Computed values

PBEsol + defect scattering theory predicts that a Zn substitutional on Co (Zn_{Co}) in cubic cobalt disilicide (Fm-3m) (remark: not checked against measurements) has a residual resistivity in the dilute limit of 2.63 μΩ cm per at.%.
rev-vdW-DF2 gives the reaction Ru(C6H6)(tmm)* → Ru(CH2C(CH)CH2)(C6H6)* + H* on Ru(0001) precovered with 12.6 O per nm² (1.59 nm² cell, tmm: trimethylenemethane) (remark: this method puts whole depositions too far uphill; includes a transfer of charge that depends on the cell, and is probably overstated) a reaction energy (each species adsorbed separately) of 0.11 eV.
B3LYP-D4/C-PCM predicts that the first transition state in the aqueous cleavage of the Si-N bond of Si(NHSiH3)2(OH)-NHSiH3 (a cluster model of silicon nitride) by OH⁻ (3 further explicit waters, etchant at 1 mol/L, associative path; at this point: Si-O forms) has a Si-N distance (bond to the leaving group) of 1.725 Å, a magnitude of the imaginary frequency of 138 cm-1, a Si-O distance (forming bond) of 2.491 Å and an angle between the forming bond and the bond to the leaving group of 81 degrees.
PBEsol (partly with r2SCAN force constants) + T-matrix and Boltzmann transport gives a Ta substitutional on In (Ta_{In}) in rhombohedral IGZO (R3m) (ordered structure, charge state +2, phonon-carrier scattering neglected, defect concentration 1×10²⁰ cm⁻³, directionally averaged) (remark: the same calculation in r2SCAN missed its lab check on dopants that give free carriers; the real, disordered material conducts heat much less well) a lattice thermal conductivity at 300 K (with only the defect's mass change) of 21.6 W/(m K).
ωB97X-D3(BJ) gives gaseous Ti(NEtMe)3 (name: tris(ethylmethylamido)titanium) a Hirshfeld charge on the Ti atom of 0.43 e, a Hirshfeld charge on each ethylmethylamido ligand of -0.14 e, a Hirshfeld spin population on the Ti atom of 0.96 and a Hirshfeld spin population on each ethylmethylamido ligand of 0.02.
B3LYP-D4/C-PCM gives the third TS of OH⁻-induced Si–N bond scission in aqueous Si(NH2)3-NHSi(NH2)3 (a molecular model of silicon nitride) (3 further explicit waters, etchant at 1 mol/L, associative path; at this point: H transfer) a Si-N distance (bond to the leaving group) of 1.899 Å and a magnitude of the imaginary frequency of 946 cm-1.
transition-state theory on ωB97M-V//r2SCAN+rVV10 gives the reaction [C5H7O2]* + Mo(CO)6 → [C5H7O2]Mo(CO)5* + CO at a full inhibitor layer of acetylacetone (enol) (bound by Hacac + OH* → C5H7O2* + H2O; 3.6 per nm²) on amorphous Al2O3 with 7.2×10¹⁴ OH/cm² (1.11 nm² periodic slab, gas held at 10 Pa) (remark: not checked against measurements; one patch of a glass that a learned potential made; the slab has a lower form; with estimated vibrations) a log10 of the net rate per site in s⁻¹, ignoring competing reactions (150 °C) of -8.9, a log10 of the net rate per site in s⁻¹, ignoring competing reactions (250 °C) of -7.1 and a log10 of the net rate per site in s⁻¹, ignoring competing reactions (350 °C) of -5.9.
PBE0-D3(BJ)//ωB97X-D3(BJ) gives the gas-phase silylation MoH2Cp2 + SiH4 → MoH2(SiH3)Cp + CpH (remark: not checked against measurements; the saddle lies below the separated products; part of the path wasn't followed, so the barrier may be higher) an activation enthalpy at 298 K (from separated reactants, singlet path) of 150.3 kJ/mol.
DFT (r2SCAN) predicts that an O atom (bonded to 3 In and 1 Zn; 3.13 Å from the defect) at interstitial H (charge +1; as a hydroxyl; nearest metals In at 2.6 Å, In at 2.6 Å, In at 3.0 Å, In at 3.1 Å and In at 3.2 Å) in amorphous InGaZnO_x (In/Ga/Zn molar ratio 10/1/1) (remark: such values missed their lab check; a learned potential made the glass; includes a lasting rearrangement of the glass) has a quadrupole coupling C_Q of ¹⁷O of 2.21 MHz and a field-gradient asymmetry η of 0.36.
r2SCAN+rVV10 predicts that the reaction S-S + HF → S-F + H-S of one molecule with one S-S bond in amorphous-phase GeS2 (at one 2.05 Å bond picked as typical, with the attacked S bonded to 1 S and 1 Ge, and the leaving S to 2 S at an angle of 107° to the bond) (remark: a learned potential made the glass) has a zero-point correction to the energy of the molecule beside the bond before it reacts (relative to the free gas and the empty glass) of 0.05 eV and a zero-point correction to the reaction energy (from the free gas and the empty glass) of 0.02 eV.
r2SCAN+rVV10 gives a freestanding (001)-oriented HfO2 thin film 6 cation layers thick, cut from the ferroelectric orthorhombic Pca2_1 phase (polar axis along c, 3 H2O adsorbed on each surface and 1 H⁺ transferred from the positive to the negative surface per 26 Å² cell) (remark: not checked against measurements; some molecules are loosely bound and turn easily; sensitive to the arrangement of H; the k-mesh can miss a band edge) an ionisation energy (polarization's positive face) of 6.38 eV and an ionisation energy (polarization's negative face) of 5.26 eV.
CCSD(T)//ωB97X-D3(BJ) gives the exchange reaction WCl5(g) + SiH2Cl2(g) → WHCl4(g) + SiHCl3(g) (remark: not checked against measurements; strong spin-orbit coupling is left out) a reaction enthalpy at 298 K of -8.6 kJ/mol.
r2SCAN + T-matrix and Boltzmann transport predicts that Gd on a lattice site (Gd_{C}) in cubic diamond (carbon) (charge state -1, free-carrier scattering neglected) (remark: this method missed its lab check on dopants that give free carriers) has a threshold defect concentration (lowering the lattice thermal conductivity at 300 K by 10%) of 7e+17 cm⁻³ and a threshold defect concentration (lowering the lattice thermal conductivity at 300 K by 50%) of 1.3e+19 cm⁻³.
DFT-PBEsol predicts that a single Rh adatom at an A step (with a square microfacet), with In in every second site of its edge, of Rh(111) (remark: the added element's arrangement is assumed) has an energy at the step's foot relative to the terrace of -1.276 eV.
DFT-PBEsol gives palladium at the commensurate interface between Cu(111) and the Ta-terminated (0001) surface of trigonal Ta2N (one solute per 0.72 nm² of interface, lattice-matched at 13:9 surface cells with a 13.9° twist, mismatch strain of -1.2% and -1.2% taken up by Ta2N) (remark: not checked against measurements; an idealized interface, with no sites tried inside the Ta2N) a segregation energy from a substitutional site in bulk Cu (negative if bound) (most stable site) of -0.08 eV.
DD-PBE0 + transition-state theory with r2SCAN prefactors predicts that H interstitial in amorphous In-Ga-Zn-O (In:Ga:Zn = 1:3:2) (N = 168 atoms, sample 4) (remark: a learned potential made the glass; the activation energy is too high, to judge by measurements) has a log10 of the defect's diffusivity in cm²/s (at 100 °C, Fermi level at the conduction band minimum, with trapping at charge -1) of -24.4, a log10 of the defect's diffusivity in cm²/s (at 200 °C, Fermi level at the conduction band minimum, with trapping at charge -1) of -19.5, a log10 of the defect's diffusivity in cm²/s (at 300 °C, Fermi level at the conduction band minimum, with trapping at charge -1) of -16.3 and a log10 of the defect's diffusivity in cm²/s (at 400 °C, Fermi level at the conduction band minimum, with trapping at charge -1) of -14.1.
r2SCAN ΔSCF on r2SCAN+rVV10 geometries predicts that a Si atom (bonded to 3 N and H) of intact adsorbed SiH(NMe2)3 on Ir(111) with one fcc-bound O atom per four top-layer Ir atoms (2×2 periodicity) (adsorbed at a surface density of 0.98 × 10¹⁴ per cm²) (remark: its lab check passed, but had no case like this; at best metastable, as a reacted form is lower) has a core-level Si 2p3/2 binding energy (from the Fermi level, calibrated to one measured line) of 100.97 eV.
r2SCAN molecular dynamics predicts that one impact of a neutral 25 eV Ar atom on single-layer MoS2 nanosheet (incident along the normal, aimed at a point 0.1 Å from the highest Mo atom, on a line that passes 1.77 Å from S at the top and 1.80 Å from S at the top, slab at 0 K, depths below the host's highest atom, negative above it) (remark: one trajectory, not a mean) has a kinetic energy of the projectile (at 1.2 fs) of 25.02 eV, a kinetic energy of the projectile (at 7.1 fs) of 24.85 eV, a kinetic energy of the projectile (at 13.1 fs) of 23.66 eV, a kinetic energy of the projectile (at 19.4 fs) of 19.03 eV, a kinetic energy of the projectile (at 27 fs) of 9.57 eV and a kinetic energy of the projectile (at 38.4 fs) of 0.59 eV.
HSE06 + Boltzmann transport with a constant mean free path gives hexagonal Ru2B3 (P63/mmc) (crystal structure from r2SCAN) (remark: the same calculation in r2SCAN missed its lab check) an apparent carrier density from the size of the mean Hall coefficient at 295 K of 2.91 ×10²² cm⁻³ and a Hall mobility at 295 K per nm of mean free path of 1.46 cm²/(V s).
DFT (r2SCAN) predicts that the C interstitial (C_{i}) in zinc-blende SiGe (an ordered alloy, charge +1, C2v symmetry, local vibrational mode: the 2nd highest of 4, mainly a stretch of Ge-C) has a harmonic wavenumber of 722 cm-1, a harmonic wavenumber (64-site cell, one k-point) of 714 cm-1 and a harmonic wavenumber (¹³C in place of ¹²C at the defect's C) of 697 cm-1.
r2SCAN+rVV10 with HSE06 band edges predicts that interstitial As in 2H-WSe2 (P63/mmc) (remark: a lower state may be missing) has a transition level above valence band (0/-1) of 0.36 eV and a transition level below conduction band (0/-1) of 1.15 eV.
hybrid DFT (HSE06) predicts that a F substitutional on Te (F_{Te}) in α-diarsenic tritelluride (4i lattice site, nearest-neighbour shell of 3 As atoms, mean separation 2.82 Å) has a distance from the F atom to its nearest neighbour, As (charge +1) of 1.78 Å, a displacement of the F atom from the lattice site (charge +1) of 1.11 Å, a distance from the F atom to its nearest neighbour, As (charge -1) of 1.79 Å and a displacement of the F atom from the lattice site (charge -1) of 1.19 Å.
r2SCAN+rVV10 gives the hydroxylated (111) surface of bixbyite In2O3 with 3.4 bridging OH groups per nm², following adsorption of 4.5 HF per nm² (surface unit cell of 1.78 nm²) (remark: a rebuilt layer, which a real surface needn't reach) a number of broken back bonds in the cell of 5.
harmonic transition-state theory on r2SCAN+rVV10//rev-vdW-DF2 predicts that the conversion of adsorbed CH3C(CH2)N and adsorbed oxygen into adsorbed CH3C(CH)N and adsorbed OH on Co(0001) (remark: the same calculation in rev-vdW-DF2 missed its lab check on barriers) has a log10 of the forward rate constant in s⁻¹ (200 °C, per site at unit coverages) of 3.0, a log10 of the forward rate constant in s⁻¹ (300 °C, per site at unit coverages) of 4.8, a log10 of the forward rate constant in s⁻¹ (400 °C, per site at unit coverages) of 6.1 and a log10 of the backward rate constant in s⁻¹ (300 °C, per site at unit coverages) of 6.6.